Crystal  System  Functional  Remark  Interfacial Zr–W contact density (Zr in the film, W in the electrode) [per nm²]  Minimum distance between Zr in the film and W in the electrode [Å]  Mean contact distance d(Zr_film–W_electrode) [Å]
a shorted capacitor of polar (Pca21) ZrO2 (001) between W(110) electrodes  8 cation planes thick, bcc W strained to fit the film, abrupt single-domain model, polarization counted from cubic fluorite, with 1/2 O removed and 1/2 N added for each outermost cation at its top interface, polarized away from the top interface, at the interface that the polarization points away from  r²SCAN+rVV10  not checked against measurements  30.0  2.92  3.53